Simulation summary

At the DFT-r2SCAN level, CsCl-structured NiAl(110) on both sides of 12.1 C atoms per square nanometre (stack order bottom → top, close-packed rows ∥) (remark: an idealized interface) shows a mean Bader charge of the interlayer's C atoms of -0.92 e, a minimum C-Al distance of 1.95 Å and a minimum C-Ni distance of 1.89 Å. At the DFT-r2SCAN level, the C54 TiSi2(001) / 3.4 C atoms per nm² / C54 TiSi2(001) junction (listed from the bottom up, close-packed rows parallel, with a the shortest axis and c the longest) (remark: an idealized interface) shows a mean Bader charge of the interlayer's C atoms of -2.68 e, a minimum C-Si distance of 1.85 Å and a minimum C-Ti distance of 2.44 Å. At the DFT-r2SCAN level, the bcc W(110) / 3.5 C atoms per nm² / bcc W(110) junction (listed from the bottom up, close-packed rows parallel) (remark: an idealized interface) shows a mean Bader charge of the interlayer's C atoms of -1.71 e and a minimum C-W distance of 1.99 Å.